First-principles data

1. tetragonal LiLuCl₄ in #88: DFT (r2SCAN) calculated density 4.116 g/cc, average nearest-neighbor distance ⟨d_NN⟩ 2.409 Å, lattice parameter along the a axis 6.352 Å, lattice constant c 12.95 Å, average Cl-site bond length (first coordination sphere) 2.357 Å
2. Ta2TiGe3C6 in P3m1: DFT (r2SCAN) calculated density 7.481 g/cc, average nearest-neighbor distance ⟨d_NN⟩ 2.014 Å, lattice parameter along the a axis 3.289 Å, lattice constant c 16.58 Å, ⟨d_NN⟩ (Ge site, 4-fold coordination) 2.007 Å
3. molysite (FeCl₃) in #148: r2SCAN+rVV10 (remark: not the ground state) calculated density 2.965 g/cc, average nearest-neighbor distance ⟨d_NN⟩ 2.379 Å, lattice parameter along the a axis 6.033 Å, lattice constant c 17.29 Å, ⟨d_NN⟩ (Fe site, 6-fold coordination) 2.379 Å [experiment: density = 2.898 g/cm³ (298 K), a = 6.06 Å (hR8, hexagonal axes)]
4. cubic CSe₂ in #205, at 4 GPa: r2SCAN+rVV10 calculated density 4.048 g/cc, average nearest-neighbor distance ⟨d_NN⟩ 1.687 Å, minimum C–neighbor distance d_min 1.687 Å
5. orthorhombic MnNi₃Co₂ in #38: DFT-PBEsol calculated density 9.201 g/cc, average nearest-neighbor distance ⟨d_NN⟩ 2.431 Å, lattice parameter along the a axis 4.007 Å, lattice constant b 2.431 Å, lattice constant c 12.93 Å, ⟨d_NN⟩ (Ni site, 8-fold coordination) 2.449 Å
6. trigonal CdS in #156: DFT (r2SCAN) calculated density 4.724 g/cc, average nearest-neighbor distance ⟨d_NN⟩ 2.545 Å, lattice parameter along the a axis 4.159 Å, lattice constant c 47.47 Å, ⟨d_NN⟩ (Cd site, 4-fold coordination) 2.545 Å [experiment: CdS (wurtzite, P63mc): density = 4.84 g/cm³]
7. tetragonal CaCu₂O₂ in #141: DFT-PBEsol calculated density 5.139 g/cc, average nearest-neighbor distance ⟨d_NN⟩ 1.922 Å, lattice parameter along the a axis 5.212 Å, lattice constant c 9.476 Å, ⟨d_NN⟩ (Ca site, 6-fold coordination) 2.491 Å
8. trigonal AuAgCo₂In₂ in #156: DFT (r2SCAN) calculated density 10.79 g/cc, average nearest-neighbor distance ⟨d_NN⟩ 2.731 Å, lattice parameter along the a axis 4.551 Å, lattice constant c 5.598 Å, average Co-site bond length (first coordination sphere) 2.905 Å
9. monoclinic C₆H₆Te₆ in #14: r2SCAN+D3(BJ) calculated density 4.166 g/cc, average nearest-neighbor distance ⟨d_NN⟩ 1.436 Å, lattice parameter along the a axis 9.243 Å, lattice constant b 6.665 Å, lattice constant c 11.32 Å, cell angle beta (conventional cell) 105.3 degrees
10. trigonal B₂NSb in #156: r2SCAN+rVV10 calculated density 4.714 g/cc, average nearest-neighbor distance ⟨d_NN⟩ 2.054 Å, lattice parameter along the a axis 2.734 Å, lattice constant c 25.69 Å, average Sb-site bond length (first coordination sphere) 2.583 Å
11. tetragonal Li₂Bi₂O₂SSe in #99: HSE06+D3 calculated density 7.194 g/cc, average nearest-neighbor distance ⟨d_NN⟩ 2.365 Å, lattice parameter along the a axis 3.899 Å, lattice constant c 8.729 Å, ⟨d_NN⟩ (Li site, 8-fold coordination) 2.606 Å
12. tetragonal YCo₂B₂ in #139: DFT-PBEsol calculated density 6.641 g/cc, average nearest-neighbor distance ⟨d_NN⟩ 2.157 Å, lattice parameter along the a axis 3.511 Å, lattice constant c 9.267 Å, ⟨d_NN⟩ (B site, 5-fold coordination) 2.144 Å [experiment: a = 3.562, c = 9.346 Å (body-centred tetragonal, polycrystal, XRD Rietveld refinement)]
13. monoclinic MgLi₂SiS₄ in #5: DFT-PBEsol calculated density 2.018 g/cc, average nearest-neighbor distance ⟨d_NN⟩ 2.248 Å
14. monoclinic Ga₄STe₅ in #12: DFT-PBEsol calculated density 6.429 g/cc, average nearest-neighbor distance ⟨d_NN⟩ 2.692 Å, lattice parameter along the a axis 16.85 Å, lattice constant b 3.921 Å, lattice constant c 7.751 Å, cell angle beta (conventional cell) 106.8 degrees
15. tetragonal TaNb₂Mo₃ in #139, I4/mmm order with 56% unlike pairs: DFT (r2SCAN) calculated density 10.88 g/cc, average nearest-neighbor distance ⟨d_NN⟩ 2.782 Å, lattice parameter along the a axis 4.553 Å, lattice constant c 19.28 Å
16. orthorhombic TiNb₂TaSi₄ in #25: DFT-PBEsol calculated density 7.134 g/cc, average nearest-neighbor distance ⟨d_NN⟩ 2.610 Å, lattice parameter along the a axis 3.313 Å, lattice constant b 7.871 Å, lattice constant c 4.703 Å, ⟨d_NN⟩ (Nb site, 12-fold coordination) 2.843 Å